Calculated properties

rhombohedral AlGaPAs (space group R3m), ε_[0001] = -3%, uniaxial by HSE -> calculated direct band gap 1.815 eV, strain energy Es 9.625 meV atom⁻¹, uniaxial stress σ (positive in tension) -4.539 GPa
RuB (space group Immm) by r²SCAN -> volume per atom 10.3 Å^3/atom
tetragonal GaCuV2 (space group P4/mmm) by rMS-RPBEl -> density of states N(E) averaged over approximately EF ± 0.2 eV 0.839 states/eV per atom, mean Fermi velocity ⟨vF⟩ 3.288 10⁵ m/s
rhombohedral Sb2Se2Te (space group R3m) by rVV10 -> frequency of the lowest Γ-point optical mode (negative values denote imaginary frequencies) 44.09 cm-1
Hf3VN4 (space group Pmmm) by GGA-PBEsol -> magnetic moment 0.14 μ_B/atom
monoclinic ZrSrAs2O8 (space group C2/m) by GGA-PBEsol -> G_Hill 34.16 GPa, isotropic Young's modulus in the Voigt–Reuss–Hill (VRH) scheme 84.26 GPa, highest zone-center phonon frequency of the computed cell 920.9 cm-1, Hill-averaged Poisson ratio 0.233, polycrystalline longitudinal elastic wave velocity vl 4.823 km/s, transverse elastic wave velocity in the polycrystal 2.844 km/s
CrFe4Cu (space group F-43m) by r²SCAN -> magnetic moment 2.42 μ_B/atom
rhombohedral BeRb2Cs2As2 (space group R-3m) by r²SCAN (remark: doubtful) -> static dielectric constant 8.3